Simulation summary

Crystal; Symmetry; Method; Volume [Å³ per atom]
AuInSe2; R-3m; PET-OMAD-S (machine-learned potential); 27.2